Simulation summary

With HSE06, we obtain for F on Se's site in Ag2Ga2Te3Se in C2 a (1-/1+) defect level above the top of the valence band of 0.87 eV and a (1-/1+) defect level below the bottom of the conduction band of 0.39 eV.

With r²SCAN, we obtain for the Cl_O–H_i complex in Cu2O in Pn-3m a (0/1+) defect level above the top of the valence band of -0.12 eV, a (1-/0) defect level above the top of the valence band of 0.80 eV and a (2-/1-) defect level above the top of the valence band of 0.96 eV.

Calculations on KMgSb in P4/nmm with r²SCAN+rVV10 yield an energy above the ground-state hull of 0.0 meV atom⁻¹, a cohesive energy per atom of 2.59 eV atom⁻¹, a density of 3.27 g/cm^3 and a heat of formation with spin-orbit effects included of -0.741 eV atom⁻¹.

With r²SCAN+rVV10, we obtain for a RbSb2(001) slab in C2/m (Sb-terminated, with Rb beneath) a mean in-plane tensile surface stress of 0.3 N/m.

With r²SCAN+rVV10 with HSE06 band edges, we obtain for N on O's site in C8H8O2 in P21/c (site 4e at 0.24 0.72 0.47, in equilibrium with the phases into which the crystal would decompose) a formation energy (EF = Eg/2) of 1.98 eV.

With r²SCAN+rVV10 with HSE06 band edges, we obtain for the point defect Li_Cd in Cd2ZnSe3 in Imm2 (in the growth limit that most favours this defect) (remark: further charges may be stable) a defect formation energy at the valence band maximum (q = +1) of 1.35 eV, a defect formation energy at the valence band maximum (q = 0) of 1.02 eV and a defect formation energy at the valence band maximum (q = -1) of 1.12 eV.

Calculations on Li on Cd's site in MgHgCd2Se4 in I-42m with r²SCAN+rVV10 with HSE06 band edges yield a (1-/0) defect level above the top of the valence band of 0.19 eV and a (1-/0) defect level below the bottom of the conduction band of 1.42 eV.

With DD-RSH-CAM, we obtain for S vacancy in LaInS3 in Pnma (site 4c at 0.35 0.25 0.51) (remark: further charges may be stable) a (0/2+) defect level above the top of the valence band of 1.58 eV and a (0/2+) defect level below the bottom of the conduction band of 0.38 eV.

With r²SCAN, we obtain for the (010) surface of LaYCuSi3 in Fmmm (ending in CuSi3 over LaY) a WF of 5.00 eV.

With r²SCAN with HSE06 band edges, we obtain for the point defect V_Zn in Zn4SeS3 in P-43m (remark: further charges may be stable) a zero-phonon line for electron capture in charge state -1 of 1.82 eV, an E_rel (e⁻ capture at q = -1) of 0.39 eV, an avg. phonon energy (e⁻ capture at q = -1) of 23 meV, a lower bound on the HR factor for electron capture at charge -1 of 16.9, a classical ΔEb for nonradiative electron capture at charge -1 of 1.29 eV and a peak emission energy Eem for electron capture at charge -1 (if radiative) of 1.42 eV.

Calculations on a chemically disordered alloy of Ni0.75Pd0.25Ge in Pnma with r²SCAN yield an alloy mixing energy E_mix of 20.3 meV atom⁻¹, an interaction parameter Ω of 0.217 eV per shared site, a density of 8.47 g/cm^3 and an excess volume relative to Vegard's law of 0.5 %.

Calculations on a Ba4Mo3O10(103) slab in I4/mmm (O-terminated, with MoO, O, BaO, MoO and O beneath) with r²SCAN yield a WF of 3.11 eV.